Computed values

* WMo₅ (P2/m), (100) surface, film thickness 8.1 Å: PBEsol surface energy per unit area 3.4 J/m^2
* ScAlN₂ (R3m), (112̄0) surface, film thickness 8.1 Å: LDA surface energy per unit area 1.7 J/m^2